We ran r²SCAN+rVV10 on a Ni(110) [Fm-3m]/RbDyO2(10-14) [R-3m] stack (remark: this method failed a lab check: work of separation) and found that its ideal work of separation is 1.70 J/m2. When Cmcm ZrSi(111) on R3c ZnSnO3(11-20) is calculated with r²SCAN+rVV10, the closest atomic contact across the interface is 1.72 angstrom and the potential step due to the interface dipole is -1.27 eV. When the Ga0.875Al0.125As–Ge heterointerface (substrate: Ge(110)) is calculated with HSE06 + spin-orbit coupling (remark: this method failed a lab check: barrier for electrons), the CBO (Ge − Ga0.875Al0.125As) is -0.051 eV. When the MgSe–Ga0.3125In0.6875P heterointerface (substrate: InP(110)) is calculated with HSE06 + spin-orbit coupling, the VBO (MgSe − Ga0.3125In0.6875P) is -1.482 eV, the calculated band gap E_g of MgSe is 3.533 eV and the calculated band gap E_g of Ga0.3125In0.6875P is 1.230 eV. We ran r²SCAN+rVV10 with HSE06 band edges on MoS2(0001) [P6_3/mmc] grown on ZnO(0001)A [P6_3mc] and found that its VBO (MoS2 − ZnO) is 0.03 eV and its CBO (MoS2 − ZnO) is -1.05 eV. We ran r²SCAN+rVV10 on a TaB2(0001) [P6/mmm]/BaSrTi2O6(100) [I4mm] [perovskite (110)] stack and found that its closest atomic contact across the interface is 2.14 angstrom and its potential step due to the interface dipole is 1.10 eV. We ran DFT-r2SCAN on a NiSi2 contact on AlGaN2(000-1) and found that its areal energy density of the interface is 1.06 J/m2. When C in place of Si at the interface of HfSi2(010) on Si(001) (1.69×10¹⁴ per cm²) is calculated with DFT-HSE06 (remark: another sort of site lies lower; the contact is strongly strained; a lone dopant may differ; an idealized interface; the same calculation in r2SCAN failed its lab check), the substitutional impurity energy in the bulk of the silicon, referenced to the principal interfacial site is 0.32 eV, the dopant energy on the Si lattice site in the third Si atomic layer from the interface, relative to the primary interface site is 0.27 eV, the substitutional impurity energy in the first atomic plane of silicon, referenced to the principal interfacial site is 0.00 eV, the energy of an interstitial at the interface relative to the main interface site is -0.25 eV and the dopant energy on the Si sublattice deep inside HfSi2, relative to the primary interface site is 1.34 eV.